First-principles data

L21 Ni2HfAl, (100) surface, HfAl-terminated, with 2 Ni beneath by r2SCAN meta-GGA => work function 3.96 eV
Ti2Mn2CoIrSi2 in P-4m2, #115, (100) surface, TiMnIrSi-terminated, with TiMnCoSi beneath by r2SCAN meta-GGA => work function 4.54 eV
FeNb3S6 in P6322, #182, (0001) surface, Fe-terminated, with 3 S beneath by r2SCAN meta-GGA => work function 3.10 eV
Sc4SeS2 in R-3m, #166, (10-17) surface, Sc-terminated, with S beneath by r2SCAN meta-GGA => work function 3.11 eV
GdTi6Sn4 in R-3m, (0001) surface, ending in Sn over 3 Ti by r2SCAN meta-GGA => work function 4.66 eV
Pd5Al3 in Pbam, (201) surface, ending in PdAl over Pd by r2SCAN meta-GGA => work function 4.80 eV
Cu2Sb-type manganese aluminum germanide, (001) surface, Al-terminated, with Ge beneath by r2SCAN meta-GGA => work function 4.64 eV
Y3Ag2Zn9 in Immm, #71, (001) surface, terminated by 2 Zn, with 2 Zn and Y beneath by r2SCAN meta-GGA => work function 4.57 eV